crystal & theory & calculated gap between filled and empty levels [eV] \\
\hline
CuAu-ordered copper indium diselenide & LDA & 0.000 \\